Calculated properties

CsSbF6 in R-3, (11-20) surface, 4.1 Å film
functional: revPBE+D3
surface energy per unit area: 0.3 J/m²

Au5Sn in R32, Cd at the Sn position, 1 in 4
functional: TPSS
remark: doubtful: it includes the strain energy of another functional's geometry
substitution energy E_sub: 0.1 eV

hexagonal La2O3 in P-3m1, Ce substituting for La, 1 in 12
functional: PET-OMat-S (machine-learned potential)
substitution energy E_sub: 0.2 eV

SnPtSSe3 in C2/m, sheet, 2 layers
functional: HSE06@PBE
ionisation energy: 6.0 eV